1. Zr3Co2In2 [Cmmm]: r²SCAN Zr 4d partial density of states at the Fermi level per eV per Zr atom 0.51, Co 3d partial density of states at the Fermi level per eV per Co atom 0.37, In 5s partial density of states at the Fermi level per eV per In atom 0.025, In 5p partial density of states at the Fermi level per eV per In atom 0.17
2. MgZr2Ru5Si2 [P4/mbm]: r²SCAN Zr 4d partial density of states at the Fermi level per eV per Zr atom 0.47, Ru 4d partial density of states at the Fermi level per eV per Ru atom 0.53, Si 3p partial density of states at the Fermi level per eV per Si atom 0.13
3. SrFeGaP [P4/nmm]: r²SCAN Sr 4d partial density of states at the Fermi level per eV per Sr atom 0.37, Fe 3d partial density of states at the Fermi level per eV per Fe atom 0.63, Ga 4s partial density of states at the Fermi level per eV per Ga atom 0.056, Ga 4p partial density of states at the Fermi level per eV per Ga atom 0.49, P 3p partial density of states at the Fermi level per eV per P atom 0.11
4. ScHfRu [Amm2]: r²SCAN Sc 3d partial density of states at the Fermi level per eV per Sc atom 0.56, Hf 5d partial density of states at the Fermi level per eV per Hf atom 0.69, Ru 4d partial density of states at the Fermi level per eV per Ru atom 0.24